We ran PBEsol on tetragonal RbPbI2Br (#123) and found that its unit-cell edge length a is 6.272 angstrom, its lattice parameter c is 5.816 angstrom, its mass per unit volume is 4.545 g/cm^3, its mean NN distance is 3.273 angstrom, its shortest bond length from Rb to its first coordination sphere is 4.277 angstrom and its maximum distance from Rb to its first-shell neighbors is 4.435 angstrom.
When ScGa4Al3N8 (Pm) (-1% uniaxial strain along [100]) is calculated with r2SCAN, the unit-cell edge length a is 5.471 angstrom, the lattice parameter b is 3.202 angstrom, the lattice parameter c is 10.37 angstrom, the mass per unit volume is 4.724 g/cm^3, the mean NN distance is 1.919 angstrom and the shortest bond length from Sc to its first coordination sphere is 2.013 angstrom.